Simulation summary

Compound; Case; Theory; Remark; E_elec(RC) rel. to isolated reactants [kJ/mol]; Electronic energy of TS1 (Si–F bond formation) relative to the isolated reactants [kJ/mol]; Electronic energy of formation of the first intermediate (adduct) from the isolated reactants [kJ/mol]; ΔE(TS2, H transfer) relative to separated reactants [kJ/mol]; Eel(INT2, adduct) − Eel(separated reactants) [kJ/mol]; Electronic energy of the third transition state relative to the separated reactants, Si-F forms and H transfer [kJ/mol]
aqueous Si-O scission with H2F3⁻ as the etching species (Si(OH)F2-OSi(OH)3 cluster for SiO2); 3 extra explicit H2O, [etchant] = 1 M, associative pathway; ωB97M-V/SMD//B3LYP-D4; this method missed its lab check; -77.2; -59.5; -98.3; -74.3; -93.4; -74.9